gas-phase dissociative electron attachment e⁻ + Cu(OMe) → Cu⁻ + OCH3 by CCSD(T)//ωB97X-D3(BJ) (remark: not checked against measurements) => thermodynamic energy threshold E_thr at 0 K 1.42 eV